hydroxylated α-cristobalite SiO$_2$(101) (single silanols, 4.9 OH/nm²), N atom (in C4H14N3Zr; bonded to 2 H and Zr; accepting an H bond from O) of the adsorbed product of the step O-Zr(NMe2)3* + NH3 → O-Zr(NH2)(NMe2)2* + HNMe2 (earlier: Zr(NMe2)4 binds at O-H and loses NMe2 as HNMe2), 0.61 nm⁻² coverage / r2SCAN ΔSCF on r2SCAN+rVV10 geometries (remark: its lab check passed, but had no case like this; the product may have lower forms) / N 1s BE (vs. E$_{vac}$ of the adsorbate-free surface, one-point calibration to experiment): 403.32 eV
β-Si$_3$N$_4$(0001) (6.0 NH$_2$/nm², 6.0 NH/nm²), surface N atom (bonded to 2 H and Si, and to Hf of the adsorbate; donating an H bond to Cl, donating an H bond to N; level with the adsorbate-free surface's top heavy atom; one of 3 alike) beside the adsorbed product of the step N-HfCl3* + NH3 → N-HfCl2(NH2)* + HCl (earlier: HfCl4 binds at N-H and loses Cl as HCl), 0.67 nm⁻² coverage / HSE06 ΔSCF on r2SCAN+rVV10 geometries (remark: its lab check passed, but had no case like this; the product may have lower forms) / N 1s BE (vs. E$_{vac}$ of the adsorbate-free surface, one-point calibration to experiment): 402.16 eV / ΔBE(N 1s) vs. the substrate peak: 1.72 eV